Calculated properties

r2SCAN+rVV10 gives AgIn2SbTe2 (I-4m2) a density of 5.84 g/cm³, an energy above competing phases of 17 meV/atom and a cohesive energy of 2.99 eV/atom.
r2SCAN+rVV10 predicts that Sc2Au3P4 (P-1) has a density of 7.61 g/cm³, an energy above competing phases of 98 meV/atom, a cohesive energy of 4.50 eV/atom and a states at Fermi level of 0.16 per eV per atom.
r2SCAN meta-GGA predicts that MnInGaAlO6 (P31m) has a density of 5.74 g/cm³, an energy above competing phases of 84 meV/atom and a cohesive energy of 5.16 eV/atom.
r2SCAN meta-GGA predicts that Pt4Si (Cmmm) has a density of 17.38 g/cm³, an energy above competing phases of 13 meV/atom, a cohesive energy of 5.95 eV/atom and a states at Fermi level of 0.45 per eV per atom.
r2SCAN meta-GGA gives YTi4N6 (Cmcm) a density of 5.24 g/cm³, an energy above competing phases of -27 meV/atom, a cohesive energy of 6.52 eV/atom and a states at Fermi level of 0.16 per eV per atom.
r2SCAN meta-GGA gives TcSiO4 (Cmmm) a density of 5.65 g/cm³, an energy above competing phases of 126 meV/atom and a cohesive energy of 5.93 eV/atom.
r2SCAN+rVV10 gives V2MoO8 (Pmmn) a density of 3.81 g/cm³, an energy above competing phases of 34 meV/atom and a cohesive energy of 5.84 eV/atom.
r2SCAN+rVV10 predicts that PdGeAs2 (Pbcn) (no spin) has a density of 7.14 g/cm³, a cohesive energy of 3.84 eV/atom and a states at Fermi level of 0.089 per eV per atom.
r2SCAN meta-GGA predicts that PdHf2O6 (P212121) has a density of 8.71 g/cm³, an energy above competing phases of 55 meV/atom and a cohesive energy of 6.39 eV/atom.
r2SCAN+U gives CoThCl6 (C2/c) a density of 4.03 g/cm³ and an energy above competing phases of 7 meV/atom.
r2SCAN meta-GGA predicts that TiCu2Au (Pmmn) has a density of 11.02 g/cm³, an energy above competing phases of 16 meV/atom, a cohesive energy of 4.20 eV/atom and a states at Fermi level of 0.54 per eV per atom.
r2SCAN meta-GGA gives GeIr2O5 (P1) a density of 10.55 g/cm³, an energy above competing phases of 82 meV/atom, a cohesive energy of 5.17 eV/atom and a states at Fermi level of 0.36 per eV per atom.